We ran SOGGA on Li$_{2}$MnZrSe$_{4}$ in P2/m, no. 10 (AFM, alternating (001) planes) (remark: doubtful: it includes the strain energy of another functional's geometry) and found that its energy relative to the FM-initialized state is -1.72 meV per Mn atom.
We ran HSE06 on MnPd$_{2}$Al$_{4}$ in R-3m, no. 166 (AFM, alternating (0001) planes) (remark: doubtful: it includes the strain energy of another functional's geometry) and found that its energy relative to the FM-initialized state is -29.39 meV per Mn atom.
We ran TPSS on Hf$_{3}$Zr$_{2}$MnGaSb$_{2}$ in Amm2, no. 38 (ISPIN = 1) (remark: doubtful: it includes the strain energy of another functional's geometry) and found that its energy relative to the FM-initialized state is 1105 meV per Mn atom.
When K2AgMnBr6 in C2/m (no spin) is calculated with LAK (remark: doubtful: it includes the strain energy of another functional's geometry), the energy relative to the FM-initialized state is 3501 meV per Mn atom.
We ran r2SCAN on Ba$_{2}$MnZn$_{2}$As$_{2}$O$_{2}$ in I4/mmm, no. 139 (AFM, alternating (001) planes) (remark: doubtful: it includes the strain energy of another functional's geometry) and found that its energy relative to the FM-initialized state is -1.29 meV per Mn atom.
When Mn$_{2}$Pd$_{4}$SiGe in Amm2, no. 38 (AFM, alternating (100) planes) is calculated with MS-B86bl (remark: doubtful: it includes the strain energy of another functional's geometry), the energy relative to the FM-initialized state is 22.48 meV per Mn atom.
We ran TM on MnO$_{4}$ in P2/m, no. 10 (AFM, alternating (100) planes) (remark: doubtful: it includes the strain energy of another functional's geometry) and found that its energy relative to the FM-initialized state is 174.6 meV per Mn atom.
When La$_{2}$MnPt$_{3}$As$_{4}$ in P-4m2, no. 115 (AFM, alternating (100) planes) is calculated with HSE06 (remark: doubtful: it includes the strain energy of another functional's geometry), the energy relative to the FM-initialized state is 41.63 meV per Mn atom.
We ran LDA on ordered MnGa$_{0.25}$Al$_{0.75}$ in Pmmm, no. 47 (ISPIN = 1) (remark: doubtful: it includes the strain energy of another functional's geometry) and found that its energy relative to the FM-initialized state is 103.3 meV per Mn atom.
When Hf2Mn4Al3 in P-3m1 (spins alternating (11-20) planes) is calculated with MS-B86bl (remark: doubtful: it includes the strain energy of another functional's geometry), the energy relative to the FM-initialized state is 28.29 meV per Mn atom.
When Hf$_{2}$MnPt$_{9}$ in P4/mmm, no. 123 (AFM, alternating (100) planes) is calculated with PBEsol (remark: doubtful), the energy relative to the FM-initialized state is 41.94 meV per Mn atom.
We ran LDA+U on PbMn$_{2}$F$_{6}$ in P-31m, no. 162 (ISPIN = 1) and found that its energy relative to the FM-initialized state is 4207 meV per Mn atom.
We ran rev-vdW-DF2 on Pt$_{2}$PdMn$_{3}$ in P3m1, no. 156 (ISPIN = 1) (remark: doubtful: it includes the strain energy of another functional's geometry) and found that its energy relative to the FM-initialized state is 65.57 meV per Mn atom.
We ran r2SCAN on Rb2MnF6 in P63mc (no spin) and found that its energy relative to the FM-initialized state is 3062 meV per Mn atom.
When Mn2Pd3Al in P4mm (no spin) is calculated with vdW-DF2 (remark: doubtful: it includes the strain energy of another functional's geometry), the energy relative to the FM-initialized state is 1293 meV per Mn atom.
We ran r2SCAN+rVV10 on MnPt$_{2}$Se$_{6}$ in C2/m, no. 12 (ISPIN = 1) and found that its energy relative to the FM-initialized state is 2171 meV per Mn atom.
When MnF$_{3}$ in Pm-3m, no. 221 (ISPIN = 1) is calculated with OFR2 (remark: doubtful: it includes the strain energy of another functional's geometry), the energy relative to the FM-initialized state is 1847 meV per Mn atom.
When MnGe$_{4}$S$_{5}$ in I4, no. 79 (ISPIN = 1) is calculated with optB88-vdW (remark: doubtful: it includes the strain energy of another functional's geometry), the energy relative to the FM-initialized state is 1900 meV per Mn atom.
We ran r2SCAN on Mn2HfTeO8 in Cmmm (no spin) (remark: doubtful: this method may have relaxed the cell to another structure than the given one) and found that its energy relative to the FM-initialized state is 2163 meV per Mn atom.
When Mn$_{2}$As$_{2}$O$_{7}$ in C2/m, no. 12 (ISPIN = 1) is calculated with r2SCAN, the energy relative to the FM-initialized state is 2542 meV per Mn atom.
When Y$_{3}$MnAl$_{3}$SiGe in P-6, no. 174 (ISPIN = 1) is calculated with WC (remark: doubtful: it includes the strain energy of another functional's geometry), the energy relative to the FM-initialized state is 204.5 meV per Mn atom.
When Sr$_{2}$LaMn$_{2}$O$_{7}$ in I4mm, no. 107 (ISPIN = 1) is calculated with SOGGA11 (remark: doubtful: it includes the strain energy of another functional's geometry), the energy relative to the FM-initialized state is 911.4 meV per Mn atom.
When Hf$_{6}$MnAsP in P-6, no. 174 (ISPIN = 1) is calculated with optPBE-vdW (remark: doubtful: it includes the strain energy of another functional's geometry), the energy relative to the FM-initialized state is 26.16 meV per Mn atom.
When MnAl in Imma, no. 74 (ISPIN = 1) is calculated with r2SCAN (remark: doubtful: it includes the strain energy of another functional's geometry), the energy relative to the FM-initialized state is 424.1 meV per Mn atom.
When MnHg$_{3}$Se$_{4}$ in P-43m, no. 215 (AFM, alternating (001) planes) is calculated with WC (remark: doubtful: it includes the strain energy of another functional's geometry), the energy relative to the FM-initialized state is -24.91 meV per Mn atom.
We ran LDA on MnGeSe$_{4}$ in C2/m, no. 12 (ISPIN = 1) (remark: doubtful: it includes the strain energy of another functional's geometry) and found that its energy relative to the FM-initialized state is 297.7 meV per Mn atom.
When Zr$_{2}$MnS$_{4}$ in Fd-3m, no. 227 (ISPIN = 1) is calculated with r2SCAN (remark: doubtful: it includes the strain energy of another functional's geometry), the energy relative to the FM-initialized state is 2484 meV per Mn atom.
When Mn$_{3}$Pd$_{5}$ in P4/mmm, no. 123 (ISPIN = 1) is calculated with revTPSS (remark: doubtful: it includes the strain energy of another functional's geometry), the energy relative to the FM-initialized state is 1047 meV per Mn atom.
When NbMnAl in P6$_{3}$/mmc, no. 194 (AFM, alternating (0001) planes) is calculated with RPA@PBEsol (remark: doubtful: it includes the strain energy of another functional's geometry), the energy relative to the FM-initialized state is 302.6 meV per Mn atom.
When NbMn$_{3}$Ga$_{2}$C$_{2}$ in P3m1, no. 156 (AFM, alternating (11-20) planes) is calculated with r2SCAN (remark: doubtful: it includes the strain energy of another functional's geometry), the energy relative to the FM-initialized state is 150.9 meV per Mn atom.
We ran LDA+U on hexagonal AlLa3MnS7 in P6_3, no. 173 (antiferromagnetic order between adjacent (0001) planes) (remark: doubtful: it includes the strain energy of another functional's geometry) and found that its energy relative to the FM-initialized state is -100.8 meV per Mn atom.